Computed values

r2SCAN gives the (11-20) surface of MgZnO2 (R-3m) (7.5 Å film) a CBM depth below vacuum of 3.65 eV.
PBE predicts that the (11-20) face of SnGe4C (P3m1, No. 156) (film thickness 5.8 Å) has a workfunction of 4.08 eV.
HSE06@PBE predicts that the (010) face of Cd2ZnS2Se (Cm, No. 8) (film thickness 8.0 Å) has a theoretical min. direct gap of 2.788 eV.
PBEsol gives low kalsilite (KAlSiO4) a lattice constant a of 5.158 angstrom and a lattice parameter c of 8.807 angstrom. In the lab, it shows a = 5.16, c = 8.69 Å (kalsilite).
PBE gives the (11-20) face of ordered In0.5Al0.5Sb (R3m, No. 160) (film thickness 6.8 Å) a CBM depth below vacuum of 4.58 eV.
PBEsol gives the (100) face of alpha-Bi2O3 (film thickness 10.8 Å) a surface formation energy of 0.55 J m⁻².
LDA gives the (111) surface of Sr2CoH6 (Fm-3m) (8.6 Å film) a workfunction of 1.07 eV.
PBE predicts that the (11-20) face of In3Ga2AsSb4 (R3m, No. 160) (film thickness 6.8 Å) has a theoretical band gap Eg of 0.32 eV.
LDA gives the (110) face of FePt2Ni (P4/mmm, No. 123) (film thickness 7.7 Å) a workfunction of 5.26 eV.
r2SCAN predicts that a neutral As-site vacancy (V(As)) (next to 3 Al and 1 In) in InGaAlAs3 (P3m1, No. 156) (24-atom host supercell) has a mean radial shift ⟨Δr⟩ of the defect's first neighbours (negative if inward) of -0.163 angstrom and a greatest distance moved by any host atom of 0.875 angstrom.
PBE predicts that a Ge dopant on an As site (Ge(As)) (4-fold site) in FeNiAs4 (R-3m, No. 166) (1 out of 16) has a D(E) averaged from about 0.4 eV below to about 0.4 eV above EF of 0.569 states/eV per atom.
PBEsol predicts that the (0001) face of CrSn2 (P6_422, No. 181) (film thickness 5.0 Å) has a D(E) averaged from about 0.2 eV below to about 0.2 eV above EF of 0.608 states/eV per atom, a spin polarization ratio near the Fermi energy of -0.87 % and a maximum atom-resolved spin moment of 3.520 Bohr magnetons.
PBEsol predicts that a neutral O-site vacancy (V(O)) (site 1 of 3) in Ta2O5 (Cmmm, No. 65) (28-atom host supercell) (remark: doubtful: the moment doesn't fit the electron count, so bands are partly filled on this k-mesh) has a theoretical maximum gap around the Fermi energy of 2.233 eV and a theoretical ε(lowest unoccupied) − ε(highest occupied) of 0.000 eV. Experimentally, undoped Ta2O5 (phase not stated) has a band gap of 3.9 eV.
rev-vdW-DF2 gives a neutral Te vacancy in PdTe2 (Pa-3) (24-atom cell) a mean radial shift ⟨Δr⟩ of the defect's first neighbours (negative if inward) of -0.016 angstrom and a greatest distance moved by any host atom of 0.256 angstrom.
r2SCAN gives Bi substituting for Sn in L12 Pd3Sn (Pm-3m) (1 in 8) a lattice constant a of 4.018 angstrom, a mean dopant–neighbour distance over the 12 closest atoms of 2.878 angstrom and a per-atom volume change ΔV/V0 of 0.749 %.
r2SCAN+D3(BJ) predicts that a 2D sheet of In2GaSeS3 (P3m1, No. 156) (thickness 1 layer) (remark: doubtful) has a workfunction of 4.27 eV.
PBE gives the (100) surface of TiSnAs2Te2 (Imm2) (3.6 Å film) a theoretical band gap Eg of 0.63 eV.
r2SCAN predicts that the (010) face of SnMgO2 (P2_1/m, No. 11) (film thickness 5.3 Å) has a CBM depth below vacuum of 2.93 eV.
vdW-DF-cx predicts that a neutral Se-site vacancy (V(Se)) (site 5 of 6) in ordered Sb2Se1.5Te1.5 (Pm, No. 6) (supercell size: 40 atoms, reference: pure elements) (remark: doubtful: it includes the strain energy of another functional's geometry) has a defect formation energy of 1.47 eV.
PBEsol0 gives a neutral Cd vacancy in wurtzite CdO (P63mc) (under -1% of biaxial strain in the (0001) plane, 36-atom cell) a theoretical maximum gap around the Fermi energy of 1.415 eV, a theoretical ε(lowest unoccupied) − ε(highest occupied) of 1.415 eV, a total spin moment per cell of 2 Bohr magnetons and a maximum atom-resolved spin moment of 0.391 Bohr magnetons. In experiments on undoped CdO (Fm-3m), the optical gap is 2.5 eV (direct).
PBEsol predicts that a neutral W-site vacancy (V(W)) (next to 5 Mo and 3 W) in ordered W0.375Mo0.625 (C2/m, No. 12) (32-atom host supercell, Mo-rich regime) has a defect formation energy of 3.21 eV.
PBEsol+D3(BJ) gives a sheet of InS (C2/m) (3 layers) a CBM depth below vacuum of 4.06 eV.
LDA predicts that NaSbTeSe (P2/m, No. 10) has an alloy formation enthalpy from the R-3m parent compounds NaSbTe2 and NaSbSe2 of 27.95 meV atom⁻¹.
LDA gives Zn4ZrSnSiGeN8 (P1) an electron effective mass of 0.27 mₑ.